First-principles data

compound; space group; case; method; remark; result
triclinic V4AgLuO12; P-1; under biaxial strain of -1% in the (001) plane; DFT (PBEsol); doubtful; hole mass (harmonic mean over directions) 5.536 m_e
LiMn5O8; R3m; -; PBE+U; -; volume 11 Å³ per atom
monoclinic CuVBr2F; P2/m; -; PET-OMat-S (machine-learned potential); -; volume 22 Å³ per atom
Pt4SeS7; -; two-dimensional crystal, biaxially strained in plane by +0.5%; HSE06@PBE; doubtful; ionization energy 6.9 eV
WRe3O12; Pmm2; +1.6% uniaxial strain along [100], other dimensions held; DFT (LDA); doubtful; density of states within about 0.4 eV of the Fermi level 0.357 states/eV per atom
monoclinic Zn2CdO3; Cm; [100] axis strained uniaxially by +2.25%; HSE06@PBE; -; computed band gap 1.7 eV
orthorhombic ZnHg2MgO4; Pmmm; -; DFT (PBE); -; volume 13 Å³ per atom
MnFePtCo5; Pmmm; -3.6% uniaxial strain along [001]; DFT (PBEsol); -; volume 11 Å³ per atom
cubic Hf2LaNaO6; Fm-3m; -; DFT (PBE); -; volume 14 Å³ per atom
CuAu2TeS3I; Cm; -; DFT (PBE); -; mean distance from the Au site to its 6 nearest neighbours 3.013 Å
rhombohedral Ni2Co3Si10; R-3m; [1-100] axis strained uniaxially by -1%; DFT (LDA); -; density of states within about 0.4 eV of the Fermi level 0.241 states/eV per atom
tetragonal CuRuTi2; P4mm; -; DFT (PBEsol); -; formation energy -0.2 eV per atom